DFT results

rev-vdW-DF2//r2SCAN+rVV10 predicts that the reaction BuCN → C5H8N* + H* (by C-H scission; BuCN = pentanenitrile) on bare Ru(0001) (1.01 nm² cell) (remark: r2SCAN+rVV10 missed its lab check on barriers) has an activation barrier (from the adsorbed state) of 0.74 eV and a transition-state energy (relative to the separated reactants) of -1.41 eV.
RPBE//r2SCAN+rVV10 predicts that the reaction Ta(NtBu)(NMe2)3 → Ta(NMe2)3* + NtBu* (Ta(NtBu)(NMe2)3 = (tert-butylimido)tris(dimethylamido)tantalum) on clean Mo(110) (in-plane cell area 1.12 nm²) (remark: r2SCAN+rVV10 missed its lab check on barriers; crowded by its periodic images) has an activation barrier (from the adsorbed state) of 0.92 eV and a transition-state energy (relative to the separated reactants) of 0.92 eV.
rev-vdW-DF2//r2SCAN+rVV10 gives the reaction N-H* + RuO4 → N-RuO3(OH)* on TiN(111), with a full layer of NH in the places of the next N (0.93 nm² cell) (remark: r2SCAN+rVV10 missed its lab check on barriers; a structure isn't fully relaxed; includes a rearrangement of the surface) an activation barrier (from the adsorbed state) of 0.91 eV.
ωB97M-V//r2SCAN+rVV10 gives the reaction N-H* + PH2(tBu) → N-PH2* + isobutane (PH2(tBu) = (tert-butyl)phosphine) on a-Si₃N₄ with an areal density of 4.3 per nm² for NH₂ and 4.3 per nm² for NH (in-plane cell area 1.16 nm²) (remark: r2SCAN+rVV10 missed its lab check on barriers; its edge-sharing tetrahedra may be unusually reactive; one patch of a glass that a learned potential made; the slab has a lower form) an activation barrier (from the adsorbed state) of 2.92 eV and a transition-state energy (relative to the separated reactants) of 2.34 eV.
r2SCAN+rVV10 gives the reaction O-H* + Ru(dmbd)(CO)3 → O-Ru(CO)3(dmbd·H)* (Ru(dmbd)(CO)3 = tricarbonyl(2,3-dimethylbutadiene)ruthenium) on amorphous TiO₂ surface with an OH density of 4.1 nm⁻² (in-plane cell area 1.46 nm²) (remark: this method missed its lab check on barriers; a lower path may exist; one patch of a glass that a learned potential made) an activation barrier (from the adsorbed state) of 0.87 eV and a transition-state energy (relative to the separated reactants) of -0.14 eV.
HSE06-D3(BJ)//r2SCAN+rVV10 with a ωB97M-V cluster correction gives the etch step (*O)(*Si)(*SiH)SiF + HF(g) + H2O(g) → (*O)(*SiH)SiF2 + *SiH + H2O(g) (HF breaking the Si-Si back bond, with H2O as the proton's relay; O inserted in one of its back bonds) on Si(100)-(2×1), with one H on each dimer atom (1.18 nm² cell) (remark: r2SCAN+rVV10 missed its lab check on barriers; a higher saddle may lie on the way; the saddle covers only a later part of the step) an activation barrier (from the adsorbed state) of 1.06 eV and a transition-state energy (relative to the separated reactants) of 0.25 eV.
r2SCAN+rVV10 gives the reaction HfCpCl3 → Hf(C5H5)Cl2* + Cl* (HfCpCl3 = trichloro(cyclopentadienyl)hafnium) on hydroxylated monoclinic ZrO₂(1̄11) facet bearing 4.5 bridging OH groups per square nanometer (in-plane cell area 1.33 nm²) (remark: this method missed its lab check on barriers; includes a rearrangement of the surface) an activation barrier (from the adsorbed state) of 0.79 eV.
r2SCAN+rVV10 predicts that the reaction SiCl4(g) → SiCl3* + Cl* (dissociative adsorption) at the two atoms of one dimer (bare Ge and bare Ge) on H/Si(001)-(2×1), H-covered everywhere but the reaction site (in-plane supercell area 2.36 nm²) (remark: this method missed its lab check on barriers) has an activation barrier (from the adsorbed state) of 0.53 eV, a transition-state energy (relative to the separated reactants) of 0.11 eV, a reverse barrier of 1.94 eV and an overall barrier (largest rise from any state to a later one) of 0.53 eV.
HSE06-D3(BJ)//r2SCAN+rVV10 gives the reaction O-H* + Mo(PhEt)2 → O-Mo(PhEt)(PhEt·H)* (Mo(PhEt)2 = bis(ethylbenzene)molybdenum) at a full inhibitor layer of bis(dimethylamino)dimethylsilane (bound by SiMe2(NMe2)2 + H* → SiC4H12N* + C2H7N; 1.8 per nm²) on amorphous Al₂O₃ surface with an OH density of 7.2 nm⁻² (in-plane cell area 1.11 nm²) (remark: not checked against measurements; a spectator ligand has slipped on or left its metal; an unconfirmed saddle; crowded by its periodic images; one patch of a glass that a learned potential made; the slab has a lower form) an activation barrier (from the adsorbed state) of 3.39 eV.
ωB97M-V//r2SCAN+rVV10 predicts that the reaction O-H* + Ir(acac)3 → O-Ir(acac)2* + Hacac (first ligand exchange) on hydroxylated monoclinic-phase HfO₂ (1̄11), OH site density 2.3 per nm² terminal plus 2.3 per nm² bridging (in-plane supercell area 1.31 nm²) (remark: r2SCAN+rVV10 missed its lab check on barriers; crowded by its periodic images) has an activation barrier (from the adsorbed state) of 1.61 eV and a reverse barrier (from the adsorbed state) of 2.61 eV.
rev-vdW-DF2//r2SCAN+rVV10 predicts that the etch step (*Ge)3GeCl + H2O(g) → (*Ge)2GeCl(OH) + *GeH (H2O breaking the Ge-Ge back bond) on (111) surface of germanium with every outermost atom terminated by a single chlorine atom (A_cell = 1.25 nm²) (remark: r2SCAN+rVV10 missed its lab check on barriers) has an activation barrier (from the adsorbed state) of 2.16 eV, a transition-state energy (relative to the separated reactants) of 2.04 eV, a reverse barrier of 1.00 eV and an overall barrier (largest rise from any state to a later one) of 2.16 eV.
r2SCAN+rVV10 predicts that the reaction SiMe3(NMe2) → C5H14NSi* + H* (by C-H scission; SiMe3(NMe2) = (dimethylamino)trimethylsilane) on clean Cu(110) (in-plane cell area 1.08 nm²) (remark: this method missed its lab check on barriers) has an activation barrier (from the adsorbed state) of 0.98 eV and a transition-state energy (relative to the separated reactants) of -0.31 eV.
HSE06-D3(BJ)//r2SCAN+rVV10 with a ωB97M-V cluster correction gives the etch step (*O)Si(OH)3 + H2O(g) → *OH + Si(OH)4(g) (H2O breaking the last Si-O back bond; once the site has reacted with 1 H2O) on geminal-silanol-terminated α-quartz SiO₂(0001) (9.7 OH nm⁻²) (A_cell = 1.44 nm²) (remark: r2SCAN+rVV10 missed its lab check on barriers; a higher saddle may lie on the way) an activation barrier (from the adsorbed state) of 1.48 eV, a transition-state energy (relative to the separated reactants) of 0.84 eV and a reverse barrier (from the adsorbed products) of 1.17 eV.
rev-vdW-DF2//r2SCAN+rVV10 gives the reaction O-H* + Ru(C6H6)(chd) → O-Ru(C6H6)(chd·H)* (Ru(C6H6)(chd) = (benzene)(1,3-cyclohexadiene)ruthenium) on amorphous Ta₂O₅ surface with an OH density of 4.7 nm⁻² (in-plane cell area 1.27 nm²) (remark: r2SCAN+rVV10 missed its lab check on barriers; a lower path may exist; one patch of a glass that a learned potential made; the slab has a lower form) an activation barrier (from the adsorbed state) of 0.63 eV and a transition-state energy (relative to the separated reactants) of -0.44 eV.
r2SCAN+rVV10 gives the reaction Ga(CH3)3(g) + H* → Ga(CH3)2* + CH4(g) (exchange with a surface group; the molecule's C atom bonds to the surface group's H atom, and the rest of the molecule stays on the surface) at a surface N atom on hydrogen-terminated GaN(0001̄) surface (0.75 ML H coverage, 1.05 nm² surface cell) (remark: not checked against measurements) an activation barrier (from the adsorbed state) of 1.46 eV, a transition-state energy (relative to the separated reactants) of -0.32 eV and a reverse barrier (from the adsorbed products) of 0.86 eV.
HSE06-D3(BJ)//r2SCAN+rVV10 gives the reaction MoOF4 → MoOF3* + F* on OH-terminated a-WO₃ (4.1 OH/nm²) as a model for tungsten native oxide (in-plane cell area 1.46 nm²) (remark: r2SCAN+rVV10 missed its lab check on barriers; one patch of a glass that a learned potential made; other bonds change too) an activation barrier (from the adsorbed state) of 0.46 eV and a transition-state energy (relative to the separated reactants) of -0.54 eV.
ωB97M-V//r2SCAN+rVV10 gives the ligand transfer F* + BCl3 → Cl* + BFCl2, which hands Cl to a top Hf atom (originally bonded to 6 F) on HfF₄(100) facet (1.52 nm² slab cell) (remark: r2SCAN+rVV10 missed its lab check on barriers) an activation barrier (from the adsorbed state) of 0.28 eV, a transition-state energy (relative to the separated reactants) of -0.33 eV, a reverse barrier (from the adsorbed products) of 0.33 eV and an overall barrier (largest rise from any state to a later one, desorption included) of 0.28 eV.
r2SCAN+rVV10 predicts that the reaction MoCl4* + H2 → MoHCl3* + HCl on NH₂/NH₃-terminated AlN(0001) (75%/25% of top-layer Al sites) after N-H* + MoCl₅ → N-MoCl₄* + HCl (in-plane cell area 1.00 nm²) (remark: not checked against measurements; the polar slab has an unscreened field; the precursor's own reaction is doubtful) has an activation barrier (from the adsorbed state) of 1.31 eV, a transition-state energy (relative to the separated reactants) of 1.30 eV, a reaction energy (from the separated reactants to the adsorbed products) of 0.63 eV, a reaction energy (from the separated reactants to the separated products) of 1.08 eV and a desorption energy of the gaseous product of 0.45 eV.
r2SCAN+rVV10 predicts that the ligand transfer F* + AlCl3 → Cl* + AlFCl2, which hands Cl to a top Al atom (originally bonded to 5 F) on (011̄2) surface of α-AlF₃ at its pentacoordinate site (1.92 nm² slab cell) (remark: this method missed its lab check on barriers; no saddle was found; the ligand ends on another atom) has an activation barrier (from the adsorbed state) of 3.00 eV.
rev-vdW-DF2//r2SCAN+rVV10 gives the reaction SiH2Cl2(g) → SiH2Cl* + Cl* (dissociative adsorption) at the two atoms of one dimer (bare Si and bare Si) on hydrogen-covered Si(001)-(2×1) surface, apart from the reaction site, with one phosphorus atom in the nearest equivalent top-layer site that has no bond to the reaction site (P with no H attached, in-plane cell area 2.36 nm2) (remark: r2SCAN+rVV10 missed its lab check on barriers) an activation barrier (from the adsorbed state) of 0.09 eV, a transition-state energy (relative to the separated reactants) of -0.32 eV, a reverse barrier of 1.93 eV and an overall barrier (largest rise from any state to a later one) of 0.09 eV.
rev-vdW-DF2//r2SCAN+rVV10 predicts that the reaction CH3* + H* → CH4(g) (recombinative desorption) at two bonded surface atoms (Ge-CH3 and Sn-H) on otherwise H-covered Ge(110) (1.36 nm² cell) (remark: r2SCAN+rVV10 missed its lab check on barriers; a higher saddle may lie on the way; the surface rearranged as it relaxed) has an activation barrier of 1.84 eV and a reverse barrier (from the adsorbed products) of 1.81 eV.
ωB97M-V//r2SCAN+rVV10 predicts that the reaction C2H5* → H* + C2H4(g) (β-hydride elimination; the group's β H atom goes to the Si atom that bore the alkyl) at two neighbouring top atoms (Si-C2H5 and Si-H) on 4H-polytype SiC(0001) otherwise covered by H (in-plane supercell area 0.98 nm²) (remark: not checked against measurements) has an activation barrier of 3.96 eV and a reverse barrier (from the adsorbed products) of 2.67 eV.
HSE06-D3(BJ)//r2SCAN+rVV10 with a CCSD(T) cluster correction predicts that the reaction Cl* + H* → HCl(g) (recombinative desorption) at the two atoms of one dimer (C-Cl and C-H) on otherwise H-covered diamond(001)-2×1 (in-plane supercell area 1.01 nm²) (remark: r2SCAN+rVV10 missed its lab check on barriers; the products lie above the transition state; the saddle covers only part of the step) has an activation barrier of 3.11 eV and an overall barrier (largest rise from any state to a later one, desorption included) of 3.11 eV.
RPBE//r2SCAN+rVV10 predicts that the reaction As (adatom) + Si (top layer) → As (top layer) + Si (adatom) (an adatom's exchange into the top layer) on clean Si(001)-2×1, strained by −1.5% in its plane (2.29 nm² cell) (remark: not checked against measurements) has an activation barrier of 0.96 eV and a reverse barrier of 0.98 eV.